Formula; Space group; Case; lab value; Method; Remark; Result
Pd9Ni2Au; P4/mmm; at 9 GPa; -; DFT-LDA; -; "near-Fermi-level density of states (DOS, window half-width ≈ 0.4 eV) 1.492 states/eV per atom; spin polarization near E_F -26.95 %; largest atomic spin magnetic moment 0.766 μB"
Ti5S2Se8; C2/m; -; -; r2SCAN+rVV10; -; near-Fermi-level density of states (DOS, window half-width ≈ 0.4 eV) 0.265 states/eV per atom
BaCaMn8As4; P2/m; -; -; r2SCAN meta-GGA; doubtful: the cells may be in different spin or electronic states, so their differences needn't come from the stated change; "near-Fermi-level density of states (DOS, window half-width ≈ 0.4 eV) 0.409 states/eV per atom; spin polarization near E_F -41.82 %; largest atomic spin magnetic moment 4.105 μB"
Y4IrNi3; I4/mmm; -; -; HSE06 hybrid DFT; -; near-Fermi-level density of states (DOS, window half-width ≈ 0.4 eV) 0.492 states/eV per atom
MnWCr10; P-1; -; -; r2SCAN meta-GGA; -; near-Fermi-level density of states (DOS, window half-width ≈ 0.4 eV) 0.815 states/eV per atom
NbMoSe4; R3m; -; -; DFT-LDA; -; near-Fermi-level density of states (DOS, window half-width ≈ 0.4 eV) 0.399 states/eV per atom
Fe2Ru2Pt4Ni5; Cm; -; -; r2SCAN+rVV10; -; "near-Fermi-level density of states (DOS, window half-width ≈ 0.4 eV) 0.870 states/eV per atom; spin polarization near E_F -32.56 %; largest atomic spin magnetic moment 3.309 μB"
Si3C2Ge; C222; -; -; AM05; -; near-Fermi-level density of states (DOS, window half-width ≈ 0.4 eV) 0.114 states/eV per atom
MnIn2Al6; P-62c; -; -; DFT (PBEsol); -; "near-Fermi-level density of states (DOS, window half-width ≈ 0.4 eV) 0.468 states/eV per atom; spin polarization near E_F -6.55 %; largest atomic spin magnetic moment 2.691 μB"
Pd2Au8InSn; P-1; -1.5% biaxial strain in the (001) plane; -; r2SCAN meta-GGA; -; "near-Fermi-level density of states (DOS, window half-width ≈ 0.4 eV) 0.309 states/eV per atom; mean in-plane stress σ_∥ (positive = tensile) -1.510 GPa"
Cu2ZnPbS4; Ama2; -; -; DFT (PBEsol); -; near-Fermi-level density of states (DOS, window half-width ≈ 0.4 eV) 0.414 states/eV per atom
MnN; I4/mmm; -; MnN (θ, tetragonally distorted rocksalt, I4/mmm): ordered moment = 3.3 μB (for Mn, 298 K, neutron powder diffraction); mBEEF; -; "near-Fermi-level density of states (DOS, window half-width ≈ 0.4 eV) 0.301 states/eV per atom; largest atomic spin magnetic moment 3.450 μB"